Computed values

hexagonal pentatitanium trisilicide (Ti₅Si₃) (space group P6₃/mcm), dissolved Y, Δμi ≤ 0 and vacancy E_f ≥ 0 as the only bounds on the rich limits, no limits from other compounds
functional: RPBE on r2SCAN geometries
remark: the same calculation in r2SCAN missed its lab check; this route is in doubt
Q (V_Ti mechanism, equilibrium, Ti-rich, from the most stable site): 5.25 eV
activation energy for Ti-vacancy-mediated diffusion at equilibrium under Si-rich conditions, referenced to the most stable site: 4.05 eV